DFT results

At the r2SCAN meta-GGA level, orthorhombic LaAuSn₂ [#71] shows a calculated band gap of 0.00 eV.

According to r2SCAN meta-GGA, rhombohedral SrLa₂SnO₆ [#146] has a calculated band gap of 4.16 eV.

According to HSE06 hybrid DFT, rhombohedral K₄CdF₆ [#167] has a calculated band gap of 6.83 eV.

According to HSE06 hybrid DFT, K2MgH4 [I4/mmm] has a calculated band gap of 4.51 eV.

According to r2SCAN+U, orthorhombic Cs₂CeInBr₆ [#59] has a calculated band gap of 2.09 eV.

According to r2SCAN meta-GGA, AuCdSb [F-43m] has a calculated band gap of 0.00 eV.

At the r2SCAN meta-GGA level, tetragonal ZrZnGe₂ [#129] shows a calculated band gap of 0.00 eV.

According to HSE06 hybrid DFT, triclinic C₁₆H₃₆I₈N₄O₄Pb₃ [#2] has a calculated band gap of 3.85 eV.

According to r2SCAN+U+rVV10, triclinic Ni(AsF₆)₂ [#2] has a calculated band gap of 5.13 eV.

At the HSE06 hybrid DFT level, Cd4Al6O12Se [I-43m] shows a calculated band gap of 4.08 eV.

Experimentally, LaZnPO (phase not stated) has an optical gap of 1.7 eV (direct allowed; weak absorption tail below 3 eV, assigned with bulk data and calculations, optical absorption). At the HSE06 hybrid DFT level, rhombohedral LaZnPO [#166] shows a calculated band gap of 1.95 eV.

At the HSE06 hybrid DFT level, orthorhombic americium dibromide [#62] shows a calculated band gap of 2.27 eV.

According to HSE06 hybrid DFT, V3Mo(PO4)6 [P1] has a calculated band gap of 0.73 eV.

At the HSE06 hybrid DFT level, Ba2PrUO6 [I4/m] (remark: 4f levels left out) shows a calculated band gap of 3.89 eV.

According to HSE06 hybrid DFT, cubic MnFe₃S₄ [#215] has a calculated band gap of 2.41 eV.

According to HSE06 hybrid DFT, CsPb2MnCl8 [P-1] has a calculated band gap of 2.05 eV.

According to HSE06 hybrid DFT, monoclinic Eu₂ScMoO₆ [#14] has a calculated band gap of 0.08 eV.

According to HSE06 hybrid DFT, triclinic C₂₂H₁₆N₂ [#2] has a calculated band gap of 3.05 eV.

According to HSE06 hybrid DFT, RbBaAs [Pnma] has a calculated band gap of 1.66 eV.

At the HSE06 hybrid DFT level, tetragonal K₂LiSbO₄ [#82] shows a calculated band gap of 4.66 eV.

According to r2SCAN+rVV10, triclinic C₂₀H₂₀O₆ [#2] has a calculated band gap of 3.72 eV.

According to r2SCAN+U, monoclinic Mn₂AsPO₇ [#8] has a calculated band gap of 3.16 eV.

According to HSE06 hybrid DFT, monoclinic CsCoRhSe₃ [#11] has a calculated band gap of 1.77 eV.

At the r2SCAN meta-GGA level, monoclinic Na₃Sc₂RhO₆ [#12] shows a calculated band gap of 2.42 eV.

At the HSE06 hybrid DFT level, Li6HfZr2N6 [P-31m] shows a calculated band gap of 2.81 eV.

At the HSE06 hybrid DFT level, monoclinic PtTi₄S₈ [#12] shows a calculated band gap of 0.00 eV.

According to r2SCAN meta-GGA, TbZn12 [I4/mmm] (remark: 4f levels left out) has a calculated band gap of 0.00 eV.

At the r2SCAN+U level, triclinic Ni₂ScGeO₆ [#1] shows a calculated band gap of 0.77 eV.

At the HSE06 hybrid DFT level, C14H16BrNO4 [P21] shows a calculated band gap of 3.44 eV.

At the HSE06 hybrid DFT level, rhombohedral La₃Mg₂Sb₃O₁₄ [#166] shows a calculated band gap of 4.64 eV.

At the HSE06 hybrid DFT level, orthorhombic C₆H₈MnN₁₀O₂ [#41] shows a calculated band gap of 4.29 eV.

According to r2SCAN meta-GGA, HfTiPd2 [P21/m] has a calculated band gap of 0.00 eV.